Task: estimate the DFT (r2SCAN) result for Ba3Ca3SeS5 (Cm, monoclinic).
Answer: mean separation ⟨d⟩ between sulfur and its 6 closest neighbors 3.046 Å and mean separation ⟨d⟩ between selenium and its 6 closest neighbors 3.104 Å

Task: estimate the WC result for Ti5Si (R32).
Answer: mean atomic volume 15.8 Å³/atom

Q: What does DFT (PBEsol) give for Rb2PdH6 (Fm-3m, cubic)?
A: The K0 is 15 GPa.

Q: What does optB88-vdW give for Sr2CN2F2 (P-3m1) (+1% uniaxial strain along [1-100])?
A: The E_strain is 0.372 meV per atom and the uniaxial stress (tension positive) is 0.720 GPa.

Task: estimate the hybrid DFT (HSE06) result for Zr2TiPt3GeSi2 (Imm2, orthorhombic) ([010], [001] shear strain component = +1.5%).
Answer: calculated band gap Eg 1.64 eV

Task: estimate the SCAN+rVV10 result for Ta2VMo2 (R-3m, rhombohedral).
Answer: mean atomic volume 15.8 Å³/atom

Q: What does hybrid DFT (HSE06) give for CaPdBi2O6 (R3, rhombohedral)?
A: The calculated band gap Eg is 2.33 eV.

Q: What does DFT (PBEsol) give for Zn3SeTeS (Cc) (remark: doubtful)?
A: The average high-frequency dielectric constant is 7.645 and the direction-averaged n(0) is 2.765.

Q: What does DFT (PBEsol) give for GaVO4 (Cmcm, orthorhombic)?
A: The hole eff. mass (directional harmonic avg.) is 1.757 m₀, the G_VRH is 58.70 GPa, the polycrystalline Young's modulus (Hill) is 148.1 GPa, the νH is 0.262 and the vL (polycrystal) is 6.396 km/s.

Q: What does DFT (PBEsol) give for RbAgAu2Se2 (C2/m)?
A: The mean atomic volume is 28.6 Å³/atom.

Q: What does MGGAC give for Cs4OBrI (I4mm)?
A: The electron effective mass is 0.45 m₀.

Q: What does DFT (PBEsol) give for CuPSe (Pmn21, orthorhombic)?
A: The formation energy per atom is -0.04 eV/atom.